Calculated properties

Bi4Pd4Zr3 [I-42m] by r2SCAN meta-GGA → bulk modulus 100 GPa
Pt2Ti2Y [I4/mmm] by r2SCAN meta-GGA → wavelength (dip in reflectance) 700 nm, reflectance (dip in reflectance) 47 %
CdSeO3·H2O [Pnma] by r2SCAN+rVV10 → energy above hull 11 meV/atom, cohesive energy 3.63 eV/atom, density 4.52 g/cm³; vs lab value: CdSeO3(H2O) (orthorhombic): density = 4.355 g/cm³ (calculated from X-ray cell)
Ti8Nb [I4/mmm] by r2SCAN meta-GGA → plasma frequency 4.45 eV, rms Fermi velocity 2.97 ×10⁵ m/s, resistivity times mean free path 7.90 ×10⁻¹⁶ Ω m², lowest plasma frequency 4.35 eV, highest plasma frequency 4.64 eV, resistivity times mean free path along best axis 7.11 ×10⁻¹⁶ Ω m²
YScNiIr [F-43m] by r2SCAN meta-GGA → states at the Fermi level 0.52 per eV per atom
Hf2TiGa [P4/mmm] by r2SCAN meta-GGA → log moment slope with log volume 11.8, hydrostatic bulk modulus 108 GPa
C6H18CaN2O7 [C2/c] by r2SCAN+rVV10 → mean Bader basin volume (Ca) 11.9 Å³, mean Bader basin volume (C) 7.2 Å³, mean Bader basin volume (O) 17.0 Å³, mean Bader basin volume (N) 14.4 Å³, mean Bader basin volume (H) 4.3 Å³
NiCaTl2F6 [Fm-3m] by r2SCAN+U → volume 15.4 Å³/atom
Ta6Al8O27F [P1] by r2SCAN meta-GGA → hole mass (along [111]) 3.2 m_e, hole mass (at 14° from a) 19 m_e, hole mass (at 14° from [01−1]) 20 m_e
LiCaNiF6 [P-31c] by r2SCAN+U → electron mass (in the ab plane) 31 m_e
GaCu3Te4 [R3m] by r2SCAN+rVV10 → states at the Fermi level 0.53 per eV per atom
PuPaS3 [Pnma] by r2SCAN meta-GGA → sizes of spin moments (with spin-orbit coupling, Pa) 0.91 μB, sizes of spin moments (with spin-orbit coupling, Pu) 4.76 μB, net spin moment (with spin-orbit coupling) 6.59 μB per formula unit